Calculated properties

| crystal | symmetry | system | method | remark | result |
|---|---|---|---|---|---|
| monoclinic NH₄NaPO₃F·H₂O | Pc, monoclinic | holes | r²SCAN+SOC | The holes are so heavy that they may hop rather than move in bands, which the calculation assumes | S at carrier concentration 1e+18 cm⁻³ and T = 300 K 786 μV/K; S at carrier concentration 1e+19 cm⁻³ and T = 300 K 588 μV/K; S at carrier concentration 1e+20 cm⁻³ and T = 300 K 389 μV/K; S at carrier concentration 1e+21 cm⁻³ and T = 300 K 190 μV/K |
| SbAsTe3 | C2/m | - | HSE06+SOC | - | intrinsic σ/τ along the most conductive axis at 300 K 0.0049 ×10¹⁸ per Ω m s; intrinsic σ/τ along the most conductive axis at 600 K 0.38 ×10¹⁸ per Ω m s; intrinsic σ/τ along the most conductive axis at 900 K 2.1 ×10¹⁸ per Ω m s; intrinsic conductivity per relaxation time σ/τ at 300 K along the second most conductive axis 0.0030 ×10¹⁸ per Ω m s; intrinsic conductivity per relaxation time σ/τ at 600 K along the second most conductive axis 0.25 ×10¹⁸ per Ω m s; intrinsic conductivity per relaxation time σ/τ at 900 K along the second most conductive axis 1.6 ×10¹⁸ per Ω m s |
| monoclinic Lu₂CuB₄O₁₀ | P2₁/c, monoclinic | - | r²SCAN and HSE06 | - | highest polar longitudinal optical phonon frequency 1303 cm⁻¹ |
| trigonal La₆Ge₃S₁₄ | P3, trigonal | - | HSE06+SOC | - | undoped conductivity σ along lattice vector a divided by scattering time τ at 900 K 2.7e-05 ×10¹⁸ per Ω m s; intrinsic σ/τ along c at 900 K 7.8e-05 ×10¹⁸ per Ω m s |